Q: What does r2SCAN+rVV10 give for rhombohedral BiLa2N (space group R-3m, #166)?
A: The E_form is -1.2 eV atom⁻¹.

Task: estimate the r2SCAN result for trigonal HfMgAs2 (space group P3m1, #156).
Answer: volume 23 Å^3/atom